{"compound": "Al3Ag", "space_group": "Cmmm, No. 65", "system": "-0.8% [010] uniaxial strain", "method": "PET-OMAD-S (machine-learned potential)", "volume [Å³/atom]": 16}
{"compound": "rock salt BaO", "space_group": "Fm-3m, No. 225", "method": "PBE", "volume [Å³/atom]": 22}